- CaNiRuGe₂ (I4̄m2): vdW-DF-C09 (remark: doubtful: it includes the strain energy of another functional's geometry) formation energy -0.53 eV/atom
- CaLaCuGa (F4̄3m): PET-MAD-S 1.6 (machine-learned potential) volume 24.3 Å³/atom
- InGa₄AlSb₆ (Cm): r2SCAN+D4 formation energy -0.20 eV/atom
- Nb₂MoCN₂ (P3m1), Sb_Nb (next to 3 C and 3 N), 1 in 8: HSEsol+SOC density of states within about 0.4 eV of the Fermi level 0.084 states/eV per atom
- HfZrNb₂Si₂ (I4mm): PBEsol density of states within about 0.4 eV of the Fermi level 0.480 states/eV per atom
- ordered In₀.₅Al₀.₅P (Cm), Se_P (site 1 of 6), 1 in 18: mBEEF (remark: doubtful: it includes the strain energy of another functional's geometry) substitution energy 0.83 eV
- (110)-oriented Ta₃MoSi₂ surface (Fmm2), 6.5 Å film: r2SCAN+SOC work function 4.12 eV
- ordered PtSe₁.₂Te₀.₈ (P3̄m1): TM density of states within about 0.4 eV of the Fermi level 0.345 states/eV per atom
- Nb₃WCN₃ (P3m1): vdW-DF density of states within about 0.2 eV of the Fermi level 0.190 states/eV per atom
- Ba₃Hf₃As₅P (Cm): r2SCAN+rVV10 volume 25.9 Å³/atom
- Hf₄BiAsP₂ (P6̄m2), Ti_Hf (3-fold site), 1 in 16: rMS-RPBEl (remark: doubtful: it includes the strain energy of another functional's geometry) substitution energy 0.12 eV
- BaCa₃Ag₄Se₂Te₂F₄ (I4mm): HSE06 energy of mixing from Ba2Ag2SeTeF2 and Ca2Ag2SeTeF2 in the P4mm structure 9.513 meV/atom
- AgGaP₂S₆ (C2), 2D form, 2 layers: HSE06+D3 (remark: doubtful) hole mass (harmonic mean over directions) 0.748 m_e
- Sr2InSn (P21/m), (100) surface, 18.7 Å film: sX-LDA density of states within about 0.2 eV of the Fermi level 0.520 states/eV per atom
- LaLuO3 (R-3), (0001) surface, 10.2 Å film: PBEsol surface energy 1.00 J/m2
- CuInGe₂O₆ (R3): BLYP density of states within about 0.4 eV of the Fermi level 0.738 states/eV per atom
- SnGe₁₀Si (P3m1), neutral V_Sn, 48-atom cell, from the pure elements: rev-vdW-DF2 (remark: doubtful: it includes the strain energy of another functional's geometry) formation energy 0.41 eV
- PdZn₅ (P6̄2m): mBEEF density of states within about 0.4 eV of the Fermi level 0.241 states/eV per atom
- Co₁₁Pd₃ (P3m1), Ni_Pd (site 3 of 3), 16.7% Ni: v2-sregTM density of states within about 0.4 eV of the Fermi level 0.842 states/eV per atom, spin polarisation near the Fermi level -62.22 %, net spin moment of the cell 39.09 μB, largest spin moment on one atom 1.799 μB
- Ti4SiC2S (P-6m2): PBEsol density of states within about 0.2 eV of the Fermi level 0.341 states/eV per atom, shear modulus (Hill average) 138.4 GPa, Young's modulus (Hill average) 332.2 GPa, elastic constant C11 340.8 GPa, elastic constant C12 91.49 GPa, elastic constant C13 109.7 GPa
- (100)-oriented Na₄GaI₅ surface (C2/m), 19.7 Å film: HISS (remark: doubtful: it includes the strain energy of another functional's geometry) surface energy 0.27 J/m2
- 4Hb-TaSe₂: r2SCAN+rVV10 lattice constant a 3.470 Å, lattice constant c 25.26 Å; vs experimental value: a = 3.46, c = 25.188 Å (4Hb)
- Nb₈Rh (I4/mmm): r2SCAN density of states within about 0.4 eV of the Fermi level 0.872 states/eV per atom
- GaB2P3 (Cm), Sn substituting for P (site 2 of 6), 1 in 12: SOGGA computed gap between filled and empty levels 0.000 eV